DFT results

## corundum (Al$_2$O$_3$), (Ga$_\text{Al}$ + Ca$_\text{Al}$) complex, charge 0, spin 1/2, about C1 symmetry, nucleus: Ca with 6 O at 2.08 to 2.32 Å, part of the defect, 4.13 Å from the atom with the most spin
PBEsol on HSE06 geometries results
quadrupole coupling eQVzz/h of ⁴³Ca: -4.75 MHz
net spin on the atom (in its Voronoi cell): 0.013 electrons